Simulation summary

Crystal & Space group & System & Method & Remark & Result \\
\hline
isomerization of the cyclic adsorbate cyclo[C(O)CCCHCHCH]* to ring-opened CCCHCHCHCO* on Ir(100) & - & - & r2SCAN+rVV10//rev-vdW-DF2 & the same calculation in rev-vdW-DF2 missed its lab check & energy barrier for the surface reaction from the adsorbed initial state 0.78 eV \\
amorphous In-Ga oxide (In:Ga = 2:1) & - & In atom (neighbours O at 2.20, 2.22, 2.29, 2.31 and 2.38 Å; H at 1.90 Å; nearest metal Ga at 3.31 Å; 1.9 Å from the defect) at an O vacancy holding one H (charge +1; as H on metal; the missing O was bonded to 4 In; nearest metals In at 2.2 Å, In at 2.2 Å, In at 2.4 Å, In at 2.6 Å and In at 3.6 Å) & r2SCAN ΔSCF & not checked against measurements; a learned potential made the glass; without the cell's charged background, about 0.2 eV higher per unit of positive charge & In 3d core-level shift (CLS) from the mean In binding energy in the pristine film 0.52 eV \\
hafnium zirconate (HfZrO4) & Pc, No. 7 & complex formed by Hf-site Al and Hf-site Ti, polar orthorhombic phase, Hf and Zr in alternate (001) planes, charge 0, spin 1/2, about C1 symmetry, nucleus: Zr with 7 O at 2.05 to 2.34 Å, 3.57 Å from the atom with the most spin & DD-PBE0 on HSE06 geometries & a lower, rearranged state exists; the isotropic part lacks core polarization & Zr-91 spin-dipolar hyperfine constant A_dip (A∥ = A_iso + 2A_dip) -0.40 MHz \\
reactant complex of the gas-phase ligand exchange Ti(CH3)Cl3 + Al(N(CH3)2)3 → Ti(N(CH3)2)(CH3)Cl2 + Al(N(CH3)2)2Cl & - & singlet state & ωB97X-D3(BJ) & - & S − S(separated reactants) at 298 K and 1 bar -203.2 J/(mol K); C···Al separation in the additional bonding contact between the reactants 2.04 Å; C-Al Mayer bond order (extra bond between the reactants) 0.70; sum of Hirshfeld charges on the atoms of the first reactant -0.11 e \\
transfer of the cyclic CCHCHCHCH ligand from adsorbed Rh(cyclo[CCHCHCHCH])(C2H4)2 to the Rh(111) surface, giving Rh(C2H4)2* and cyclo[CCHCHCHCH]* & - & - & harmonic transition-state theory on optB88-vdW//rev-vdW-DF2 & the same calculation in rev-vdW-DF2 missed its lab check on barriers; an adsorbate's ring lies on the surface, and has nearly left its metal; the saddle has no imaginary mode on a rigid slab & log₁₀ of the forward rate constant k_f (s⁻¹) at 200 °C 7.9; log₁₀ of the forward rate constant k_f (s⁻¹) at 300 °C 8.8; log₁₀ of the forward rate constant k_f (s⁻¹) at 400 °C 9.4 \\
α-cristobalite SiO2(101) terminated by 4.9 non-geminal single silanol groups per nm² & - & reaction O-Mn(iPr-amd)* + NH3 → O-Mn(NH2)* + HiPr-amd (co-reactant's ligand exchange; following O-H* + Mn(iPr-amd)2 → O-Mn(iPr-amd)* + HiPr-amd; the grafted Mn is bonded to one O and one OH of the surface; iPr-amd = N,N'-diisopropylacetamidinato), in-plane supercell area 1.63 nm² & RPBE//r2SCAN+rVV10 & not checked against measurements; includes a rearrangement after desorption; other bonds change too & ΔE_des of the gaseous product -1.14 eV \\
common salt (NaCl) & Fm-3m, No. 225 & sheared along [110] on (001), cell otherwise free to relax & DFT (r2SCAN) & - & normal strain ε_n across the shear plane at γ = 21% 0.6 %; normal strain ε_n across the shear plane at γ = 24.5% 0.9 %; normal strain ε_n across the shear plane at γ = 28% 1.2 %; normal strain ε_n across the shear plane at γ = 31.5% 1.5 %; normal strain ε_n across the shear plane at γ = 35% 1.9 % \\
anatase (titanium(IV) oxide) & - & Ti-site Cu, overall spin moment 4 μB when the defect charge is +1, 3 μB when it is 0 & DFT (r2SCAN) & the same atoms are lower as another defect & total mass-weighted distortion ΔQ (+1/0) 2.16 amu^½ Å; maximum atomic displacement between charge states +1 and 0 0.16 Å \\
diamond cubic Si & Fd-3m & Ge on Si's site next to interstitial Cu, net spin 0 μB at charge +1 and 1 μB at charge 0 & DFT (r2SCAN) & depends on the cell's size; such barriers missed their lab check, and real ones can be far lower & classical electron-capture energy barrier from the crossing of the configuration-coordinate curves, initial charge +1 0.41 eV; Marcus activation energy for electron capture by the defect in charge state +1 0.29 eV \\
amorphous phase of In-Ga-Zn-O with 1:4:1 cation stoichiometry & - & O atom (bonded to 1 In and 2 Ga at 1.84 to 2.11 Å), sample 4, generated by quenching, no defect introduced & DFT (r2SCAN) & such values missed their lab check; a learned potential made the glass & electric quadrupole coupling constant C_Q of the O-17 nucleus 6.21 MHz; quadrupolar asymmetry parameter η_Q 0.07 \\
a single In adatom on Mo(100) & - & - & DFT-PBEsol & - & d_min(adatom–Mo) at the lowest-energy adsorption site 2.83 Å; vertical adatom height in the most favourable adsorption site, referenced to the clean surface's outermost atom 1.64 Å; Bader charge at the preferred adsorption site -0.18 e; adatom local spin magnetic moment, magnitude, by Hirshfeld analysis at the energetically most favorable site 0.00 μB \\
2-atom Fe cluster on the clean TiSi2 (C54) (001) surface & - & most stable structure found, including reactions with the surface & r2SCAN+rVV10 & may include a change of the surface itself; it reacts with the surface, and a lower structure may well be missing; the thin slab distorts; the surface is metastable, as it has a lower form & d_min(Fe-Fe) in the cluster 2.30 Å; minimum distance to surface Si atoms 2.20 Å; cluster charge by Bader (QTAIM) partitioning -1.08 e; Hirshfeld net spin population N↑ − N↓ of the cluster 4.0 μB; adhesion energy of the cluster to the support, without cluster relaxation energy (positive = attractive) 8.05 eV \\
the aqueous cleavage of the Si-N bond of SiF3-N(SiH3)2 (a cluster model of silicon nitride) by water & - & 1 further explicit water, in pure water, associative path & r2SCAN-D4/SMD//B3LYP-D4 & this method missed its lab check; the vibrations don't confirm a saddle & ΔG_TS1 relative to the sum of the isolated reactants (Si–O bond making, T = 25 °C) 25.5 kJ/mol \\
CuCl(110) facet & - & reaction Cu* + Cl* + CF3COOH(g) → Cu vacancy + Cu(CF3COO)(g) + HCl(g) at a top Cu atom (originally bonded to 3 Cl), 1.60 nm² slab cell & RPBE//r2SCAN+rVV10 & r2SCAN+rVV10 missed its lab check on which materials etch; the whole slab distorted, so it may not be the real surface & overall reaction energy per atom removed 2.29 eV \\
the reaction Si3H8* → SiH3SiH2SiH2* + H* on Si-terminated IrSi(011) (axes b < a < c) precovered with 5.1 F per nm² & - & 1.57 nm² cell & harmonic transition-state theory on rev-vdW-DF2 & this method missed its lab check on clean surfaces' barriers; an adsorbed state may be short-lived; it may split as it lands & log₁₀ of the forward rate constant k_f (s⁻¹) at 200 °C 10.5; log₁₀ of the forward rate constant k_f (s⁻¹) at 300 °C 10.9; log₁₀ of the forward rate constant k_f (s⁻¹) at 400 °C 11.1 \\
the reaction SiH3N(CH3)2* → SiH2N(CH3)2* + H* on Co/Si-terminated CoSi(100) precovered with 3.2 Me-amd per nm² & - & 1.56 nm² cell, Me-amd: N,N'-dimethylacetamidinate & RPBE//rev-vdW-DF2 & it may split as it lands; the layer has a lower arrangement that the search missed; the reactant is unbound in this method, so this means little & energy barrier for the surface reaction from the adsorbed initial state 0.29 eV \\
ZnS & F-43m & in tension along [100], other stresses relaxed & DFT (r2SCAN) & past the first instability in r2SCAN & deformation energy ΔE at 47.5% strain in tension 910.1 meV atom⁻¹; deformation energy ΔE at 50% strain in tension 992.6 meV atom⁻¹; deformation energy ΔE at 52.5% strain in tension 1075.1 meV atom⁻¹; deformation energy ΔE at 55% strain in tension 1156.3 meV atom⁻¹; deformation energy ΔE at 57.5% strain in tension 1234.7 meV atom⁻¹ \\
ferroelectric orthorhombic (Pca2_1) HfO2 with 3.12% uncompensated oxygen vacancies (per O site) & - & (111) thin film, ε_biaxial = 0%, Hf32O62 supercell, coherent switching by interchange of the polar and spacer layers & DFT (r2SCAN) & the same calculation in r2SCAN+rVV10 missed its lab check; another path to the same state is lower; real films switch at far lower fields & E_c,int from the path's maximum slope, forward direction 15.5 MV/cm; theoretical intrinsic coercivity from the steepest slope of the polarization-reversal path, backward 12.3 MV/cm \\
neodymium-doped tetragonal ZrO2 (space group P42/nmc) with Nd on 6.25% of its cation sites and compensating vacancies on 1.56% of its O sites & - & -2% biaxial strain relative to the polar phase's (001) plane, lowest-energy orientation for this phase, one Zr30Nd2O63 SQS cell & r2SCAN+rVV10 & - & volumetric mass density 6.209 g cm⁻³; effective frequency of the polar lattice vibrations 235 cm⁻¹ \\
aluminium nitride (AlN) & - & complex formed by Al-site Mg and Al-site Y, charge 0, spin 1/2, about Cs symmetry, nucleus: Mg with 4 N at 1.98 to 2.12 Å, part of the defect, 2.12 Å from the atom with the most spin & r2SCAN on HSE06 geometries & the isotropic part lacks core polarization & ²⁵Mg isotropic hyperfine coupling constant 3.65 MHz; b(²⁵Mg) = (A∥ − a)/2 -0.43 MHz \\
β-Ga2O3 & C2/m & S on O's site next to Zn on Ga's site, charge 0, spin 1/2, on the Ga site with 4 O at a mean 1.84 Å and the O site with 3 Ga at a mean 1.91 Å, about Cs symmetry, nucleus: Ga with 5 O at 1.94 to 2.12 Å and 1 S at 2.32 Å, 2.32 Å from the atom with the most spin, mean of 2 alike & r2SCAN on HSE06 geometries & this charge is never the stable one & net unpaired spin inside the atomic Voronoi polyhedron -0.004 electrons \\
zinc monoxide (ZnO) & - & Zn-site Tc, charge +1, spin 2, about Cs symmetry, nucleus: Tc with 5 O at 2.05 to 2.19 Å, part of the defect and with the most spin & r2SCAN on HSE06 geometries & - & net unpaired spin inside the atomic Voronoi polyhedron 3.168 electrons \\
4H-SiC & P63mc & Si on C's site next to Ti on Si's site, 4H polytype, charge +3, Cs symmetry, local vibrational mode: the highest of 6, in a phonon gap & DFT (r2SCAN) & its lab check passed, but had no case like this; the ground state's spin is unsure & harm. freq. 720 cm⁻¹; wavenumber ν̃ in the harmonic approximation (Si-30 replacing Si-28 on the defect's Si site) 717 cm⁻¹; harmonic LVM frequency ω with ¹³C instead of ¹²C at one C neighbor 1.93 Å from the defect Si atom 707 cm⁻¹ \\
Cl_O in amorphous Ga-Zn oxide (Ga:Zn = 5:1) & - & on a host O site, original nearest neighbours Ga (1.81 Å), Ga (1.92 Å) and Zn (2.02 Å) & HISS & a learned potential made the glass; not checked against measurements; one site in one model; the ion has left its site, so it's more like an interstitial near a neutral vacancy; includes a lasting rearrangement of the glass & transition level ε(+1/−1) measured down from the CBM 0.00 eV \\